* barium calcium plutonium oxide BaCaPuO6 (P-31c): r²SCAN energy separation ΔE to the next valence band 0.00 eV
* copper cadmium iodide Cu2CdI4 (P-42m): r2SCAN+rVV10 energy separation ΔE to the next valence band 0.00 eV
* IrCuCdH6 (C2): r²SCAN energy separation ΔE to the next valence band 0.46 eV
* Cu2CdSnTe3S (Cm): r2SCAN+rVV10 energy separation ΔE to the next valence band 0.03 eV
* thallium neodymium dysprosium telluride Tl3Nd2DyTe6 (C2/m): r2SCAN+rVV10 energy separation ΔE to the next valence band 0.90 eV
* LiTlPbCl6 (P-31c): r2SCAN+rVV10 energy separation ΔE to the next valence band 0.34 eV
* ordered Rb0.5K0.5AgBr2 (I222): r2SCAN+rVV10 energy separation ΔE to the next valence band 1.05 eV
* barium lutetium oxide Ba3Lu4O9 (R3): r²SCAN energy separation ΔE to the next valence band 0.00 eV
* thulium actinium scandium sulfide TmAc2ScS6 (P21/c): r²SCAN energy separation ΔE to the next valence band 0.04 eV
* Na2ThGeSe4 (P2/m): r2SCAN+rVV10 energy separation ΔE to the next valence band 0.79 eV
* La(SeO3)F (P-1): r²SCAN energy separation ΔE to the next valence band 0.04 eV
* rubidium potassium mercury bromide RbKHgBr4 (P21/m): r2SCAN+rVV10 energy separation ΔE to the next valence band 0.00 eV
* KAuGeS3 (P21/c): r2SCAN+rVV10 energy separation ΔE to the next valence band 0.00 eV
* potassium cadmium bismuth hydride K2CdBiH (P21/m): r2SCAN+rVV10 energy separation ΔE to the next valence band 0.13 eV
* C4H8F2O6Pb2S2 (C2/c): r2SCAN+rVV10 energy separation ΔE to the next valence band 0.00 eV
* Na2NdDyS4 (P2/m): r²SCAN energy separation ΔE to the next valence band 0.00 eV
* sodium lutetium chloride NaLuCl4 (Pbcn): r2SCAN+rVV10 energy separation ΔE to the next valence band 0.00 eV
* Rb2GeCl6 (Fm-3m): r2SCAN+rVV10 energy separation ΔE to the next valence band 0.00 eV
* double perovskite Cs2NaBiF6: r²SCAN energy separation ΔE to the next valence band 1.79 eV
* FrLa2AgS4 (Cmcm): r2SCAN+rVV10 energy separation ΔE to the next valence band 0.00 eV
* Mo3Se2S4 (P-6m2): r2SCAN+rVV10 energy separation ΔE to the next valence band 0.10 eV
* beryllium nitride (P63/mmc): r²SCAN energy separation ΔE to the next valence band 0.00 eV
* C17H16HgO2S2 (P21): r2SCAN+rVV10 energy separation ΔE to the next valence band 0.00 eV
* calcium magnesium molybdenum oxide Ca2MgMoO6 (C2/m): r²SCAN energy separation ΔE to the next valence band 0.10 eV